Calculated properties

With PET-MAD-S 1.6 (machine-learned potential), we obtain for HfSi5N8 [I-4, tetragonal] a bulk modulus of 239 GPa.
With PBE, we obtain for Sc2GaN3 [Immm] (at 5 GPa) a calculated band gap of 0.8 eV.
Calculations on Hf2Si3C5 [P3m1, trigonal] with LDA (remark: doubtful) yield a hole mass (harmonic mean over directions) of 1.505 m_e.
Calculations on CrMoO6 [P4/mmm, tetragonal] (at 7.5 GPa) with PBEsol yield a volume of 12 Å³ per atom.
Measurements on unstrained MgO (Fm-3m) find a band gap of 7.8 eV (direct). Calculations on MgO [P42/mnm, tetragonal] (under uniaxial strain of +1% in the [001] direction) with PBE0@PBE yield a calculated band gap of 5.8 eV.
Calculations on SrYCoO4 [Cmmm, orthorhombic] (ordered Amm2 structure with 67% unlike-atom pairs) with LDA yield a net moment of 0.1 μB per atom.
With WC, we obtain for Co3PdSi4 [R3, rhombohedral] ((10-10)-plane biaxial strain: -1%) a density of states within about 0.2 eV of the Fermi level of 0.417 states/eV per atom, an energy relative to the unstrained cell of 2.513 meV/atom and a mean in-plane stress, positive in tension of -3.736 GPa.
Calculations on WMo2VO8 [Pmm2, orthorhombic] with rev-vdW-DF2 yield a volume of 11 Å³ per atom.
With revPBE, we obtain for V4HCl [P-1, triclinic] a volume of 12 Å³ per atom.
Calculations on Cs2TiF6 [P-3m1, trigonal] ((0001)-plane biaxial strain: -0.75%) with PBEsol yield a lowest optical phonon at the zone centre (negative if imaginary) of 51.97 cm⁻¹, a mean electronic relative permittivity of 2.494, a long-wavelength refractive index (mean over directions) of 1.579 and a birefringence (extraordinary less ordinary index) of -0.032.
With LDA, we obtain for SnSi3Ge4 [Amm2] (-3% biaxial strain in the (001) plane) a volume of 21 Å³ per atom.
With PBE, we obtain for TiGeO4 [Pnc2, orthorhombic] a density of 5.090 g/cm³, a mean distance to the nearest neighbour of 1.887 Å, a lattice constant a of 4.892 Å, a lattice constant b of 4.517 Å, a lattice constant c of 5.447 Å and a mean distance from the Ti site to its 6 nearest neighbours of 1.987 Å.
Calculations on Hf2ZrCN2 [C2, monoclinic] ((001)-plane biaxial strain: -2.4%) with PBE yield a longest distance from Hf to its first shell of neighbours of 2.295 Å and a strain normal to the (001) plane of 1.647 %.
Calculations on SnPtS4 [P-3m1, trigonal] (same cell size and shape as SnPtSe4) with WC yield a calculated band gap of 0.4 eV.
Calculations on CdIn2GeO6 [R3, rhombohedral] with SevenNet-l3i5 (machine-learned potential) yield a bulk modulus of 146 GPa.
Calculations on PbTiO3 [R3m, rhombohedral] with WC yield a mean electron mass of 1.34 electron masses.